DFT results

Calculations on lithium indium tungstate (LiInW₂O₈) (space group P2) with DFT-r2SCAN (remark: doubtful) yield an electron effective mass of 2.30 m_e. With GFN1-xTB (tight binding), we obtain for Mo₄S₇Se (space group P3m1) (remark: doubtful: it relaxed to a cell whose proportions differ from the given one's by over 8%) an electron effective mass of 0.81 m_e. With PW91, we obtain for Sc₂GaAlO₆ (space group P6̄m2) an electron effective mass of 0.55 m_e. With DFT-PBE, we obtain for Pb2SnTiO6 (space group Pmm2) an electron effective mass of 0.64 m_e. Calculations on cubic cesium thallium trichloride (space group Fm3̄m) (+1.5% uniaxial strain along [111]) with DFT (LDA) yield an electron effective mass of 0.19 m_e. Calculations on K₂AuSbCl₆ (space group Fm3̄m) with DFT-r2SCAN yield an electron effective mass of 0.27 m_e. Calculations on Hf₂TiO₆ (space group P3̄m1) with DFT-PBE yield an electron effective mass of 1.97 m_e. With DFT-r2SCAN, we obtain for orthorhombic cesium lead bromide (space group Pnma) (+2% uniaxial strain along [100], other dimensions held) an electron effective mass of 0.72 m_e. With DFT-PBE, we obtain for CsLiPb2Cl6 (space group P4/mmm) an electron effective mass of 0.31 m_e. With DFT-r2SCAN, we obtain for hafnium germanate (HfGeO₄) (space group I4₁/a) an electron effective mass of 0.78 m_e. With DFT-PBE, we obtain for GeSc₂Te₄ (space group Cccm) (remark: doubtful) an electron effective mass of 0.40 m_e. Calculations on Au₂BiSbS₄ (space group Cc) (+0.5% uniaxial strain along [001]) with DFT-PBE (remark: doubtful) yield an electron effective mass of 0.85 m_e. Calculations on ZrCoSb (space group F4̄3m) (on the lattice of ZrCoBi) with DFT-PBE yield an electron effective mass of 1.82 m_e. Calculations on CuAu-ordered AlInAs₂ (space group P4̄m2) (+1.6% uniaxial strain along [110], other dimensions held) with GLLB-SC yield an electron effective mass of 0.08 m_e. With DFT-PBEsol, we obtain for YAl2N3 (space group Cmc21) (+2% uniaxial strain along [010], other dimensions held) an electron effective mass of 0.59 m_e. Experiment gives Si3N4 (amorphous) an electron mass of 0.5 m_e (film, approximate value). With DFT-PBE, we obtain for α-silicon nitride an electron effective mass of 0.71 m_e. Calculations on K₂TaNbO₆ (space group P4/mmm) (at 2 GPa) with rSCAN (remark: doubtful) yield an electron effective mass of 0.42 m_e. Calculations on Al₄HfTiO₁₀ (space group Amm2) (+1.2% biaxial strain in the (001) plane) with DFT-r2SCAN (remark: doubtful) yield an electron effective mass of 3.84 m_e. Calculations on Ca₃SiSe (space group Imma) (-3% biaxial strain in the (001) plane) with DFT-r2SCAN yield an electron effective mass of 0.60 m_e. With PBE+SOC, we obtain for CdInGaSe₄ (space group I4̄) (-4.5% biaxial strain in the (110) plane) an electron effective mass of 0.11 m_e. With WC, we obtain for Cs₅RbCl₆ (space group P2/m) an electron effective mass of 0.35 m_e. Calculations on YScBN₃ (space group Imm2) with rSCAN yield an electron effective mass of 0.43 m_e. With DFT-PBEsol, we obtain for Ge₂SiN₄ (space group Cc) (-2% uniaxial strain along [010]) an electron effective mass of 0.31 m_e. Calculations on AlGa3N4 (space group P-43m) with DFT (LDA) yield an electron effective mass of 0.22 m_e.